Computed values

r2SCAN+rVV10 predicts that the reaction Mo(cht)(CO)3 → C10H7MoO3* + H* (by C-H scission, on the surface's metal atoms; Mo(cht)(CO)3 = tricarbonyl(cycloheptatriene)molybdenum) at a full inhibitor layer of pyridine (bound by pyridine → C5H4N* + ½ H2; 4.5 per nm²), less one molecule per cell, on bare TiN(100) (1.78 nm² cell) has a q_Bader of the reacting Ti atom at the transition state of 1.89 e, a q_Bader of the reacting C atom at the transition state of -0.01 e and a q_Bader of the reacting H atom at the transition state of -0.30 e.